DFT results

According to LC-ωPBE-D3(BJ)/SMD//B3LYP-D4, the aqueous reaction Si(NHSiH₃)₂F-NHSiH₃ + HF₂⁻ (Si–N scission, SiN_x cluster model) (3 further explicit waters, etchant at 1 mol/L, associative path) (remark: this method missed its lab check) has a ΔG(separated reactants → product complex) at 25 °C of -32.4 kJ/mol.